Computed values

formula  symmetry  case  functional  volume [Å³/atom]
WMo6  #69  -2% biaxial strain parallel to (010)  EAM (force field)  15.3